First-principles data

At the RPBE//r2SCAN+rVV10 level, the etch step (*N)3Si(NH2) + HCl(g) → (*N)2SiCl(NH2) + *NH (HCl breaking the Si-N back bond) on β-phase Si3N4 (10-10) surface functionalized with NH2 at 4.5 groups/nm² and NH at 4.5 groups/nm² (1.32 nm² surface cell) (remark: r2SCAN+rVV10 missed its lab check on barriers; a higher saddle may lie on the way; the saddle covers only a later part of the step) shows a transition-state energy (relative to the separated reactants) of 1.23 eV.
According to RPBE//r2SCAN+rVV10, the reaction O-H* + MgCp2 → O-Mg(C5H5)* + CpH (first ligand exchange) on hydroxylated monoclinic ZrO2(-111), with 2.3 terminal OH, 2.3 bridging OH and 2.3 H2O per nm² (1.33 nm² cell) (remark: r2SCAN+rVV10 missed its lab check on barriers; a higher saddle may lie on the way) has a transition-state energy (relative to the separated reactants) of 0.82 eV and a reverse barrier (from the adsorbed products) of 1.12 eV.
According to r2SCAN on r2SCAN+rVV10 geometries, the reaction Si-N + CH3OH → Si-OCH3 + H-N of one molecule with one Si-N bond in non-crystalline SiOCN with 11 atom % H (represented by Si40O40N18C10H14) (attack on Si bonded to 1 O and 3 N, at one 1.72 Å bond chosen for a low-energy TS, the leaving N linked to 1 H and 2 Si with angles of 116° and 116° to that bond) (remark: barely checked against measurements; the glass is a bond-switching model; probably about 0.2 eV too low, to judge by coupled cluster on molecules; the attacked bond doesn't fully break) has a transition-state energy (relative to the free gas and the empty glass) of 0.43 eV and an activation barrier (from the molecule's lowest state beside the bond) of 1.05 eV.
According to rev-vdW-DF2 on r2SCAN+rVV10 geometries, the reaction Si-O + NH3 → Si-NH2 + H-O of one molecule with one Si-O bond in amorphous Hf2Si2O5N2 (mean over 3 typical bonds) (remark: barely checked against measurements; a learned potential made the glass; probably about 0.2 eV too low, to judge by coupled cluster on molecules; the search is unsure in glasses with a metal; a higher saddle may lie on the way; at some sites a higher saddle may lie on the way; at some sites it includes a lasting rearrangement of the glass) has a transition-state energy (relative to the free gas and the empty glass) of 2.90 eV.
According to rev-vdW-DF2//r2SCAN+rVV10, the reaction HCl(g) → Cl* + H* (dissociative adsorption; Cl goes to the In adatom and H to the In rest atom) at an adatom and the nearest rest atom (bare In and bare In) on 2×2 In adatom structure of clean InN(0001) (1.30 nm² surface cell) (remark: r2SCAN+rVV10 missed its lab check on barriers; a barrierless path may exist; its electronic state is in doubt; the path was followed in a higher electronic state) has a transition-state energy (relative to the separated reactants) of -0.12 eV and a reverse barrier of 1.40 eV.
At the r2SCAN on r2SCAN+rVV10 geometries level, the reaction Si-H + HBr → Si-Br + H2 of one molecule with one Si-H bond in silicon-rich a-SiN:H ([H] = 13 at.%, cell composition Si52N56H16) (minimum from a search over such bonds) (remark: barely checked against measurements; the glass is a bond-switching model; probably about 0.2 eV too low, to judge by coupled cluster on molecules; the molecule may have easier ways to react) shows a transition-state energy (relative to the free gas and the empty glass) of 0.35 eV.
At the r2SCAN+rVV10 level, the reaction La-O + H2 → La-H + H-O of one molecule with one La-O bond in vitreous LaAlO3 (for one 2.64 Å La–O linkage taken as typical, its attacked La having 7 bonds to O and its outgoing O having 2 to Al and 1 to La, at 92° and 113° to the linkage) (remark: barely checked against measurements; a learned potential made the glass; other bonds change too; probably about 0.2 eV too low, to judge by coupled cluster on molecules; the search is unsure in glasses with a metal; the attacked bond doesn't fully break) shows a transition-state energy (relative to the free gas and the empty glass) of 1.85 eV and an activation barrier (from the molecule's lowest state beside the bond) of 1.73 eV.
At the r2SCAN on r2SCAN+rVV10 geometries level, the reaction Na-O + H2 → Na-H + H-O of one molecule with one Na-O bond in amorphous Na2Si2O5 (lowest found in a search over such bonds) (remark: barely checked against measurements; a learned potential made the glass; probably about 0.2 eV too low, to judge by coupled cluster on molecules; the search is unsure in glasses with a metal; the attacked bond doesn't fully break) shows a transition-state energy (relative to the free gas and the empty glass) of 1.02 eV.
At the r2SCAN on r2SCAN+rVV10 geometries level, the reaction Si-C + HBr → Si-Br + H-C of one molecule with one Si-C bond in hydrogenated amorphous silicon carbide (SiC:H) with 42% H (modelled as Si40C44H60) (mean over 3 typical bonds) (remark: barely checked against measurements; the glass is a bond-switching model; probably about 0.2 eV too low, to judge by coupled cluster on molecules; many such bonds gave no path; at some sites a higher saddle may lie on the way) shows a transition-state energy (relative to the free gas and the empty glass) of 2.90 eV and an activation barrier (from the molecule's lowest state beside the bond) of 1.05 eV.
According to r2SCAN on r2SCAN+rVV10 geometries, the reaction Si-C + CH3OH → Si-OCH3 + H-C of one molecule with one Si-C bond in amorphous SiBCN with 8% H (modelled as Si28B24N54C8H10) (mean over 3 typical bonds) (remark: barely checked against measurements; the glass is a bond-switching model; this glass's gap and easiest reactions may be those of defects; probably about 0.2 eV too low, to judge by coupled cluster on molecules; many such bonds gave no path; at some sites the attacked bond doesn't fully break) has a transition-state energy (relative to the free gas and the empty glass) of 4.24 eV.
According to PBE0-D3(BJ) on r2SCAN+rVV10 geometries, the reaction Ge-O + CH3OH → Ge-OCH3 + H-O of one molecule with one Ge-O bond in amorphous GeO2 (at one 1.75 Å bond picked for a low transition state, with the attacked Ge bonded to 4 O, and the leaving O to 2 Ge at an angle of 113° to the bond) (remark: barely checked against measurements; a learned potential made the glass; probably about 0.2 eV too low, to judge by coupled cluster on molecules; the attacked bond doesn't fully break) has a transition-state energy (relative to the free gas and the empty glass) of -0.07 eV and an activation barrier (from the molecule's lowest state beside the bond) of 0.54 eV.
At the rev-vdW-DF2 on r2SCAN+rVV10 geometries level, the reaction Si-Si + NH3 → Si-NH2 + H-Si of one molecule with one Si-Si bond in amorphous Si40O70 (SiOₓ, x = 1.75) (at one representative 2.35 Å bond, attacked Si coordinated to 3 O and 1 Si, leaving Si coordinated to 3 O and 1 Si at 102°, 103° and 132° to that bond) (remark: barely checked against measurements; the glass is a bond-switching model; other bonds change too; probably about 0.2 eV too low, to judge by coupled cluster on molecules) shows a transition-state energy (relative to the free gas and the empty glass) of 2.40 eV and an activation barrier (from the molecule's lowest state beside the bond) of 2.89 eV.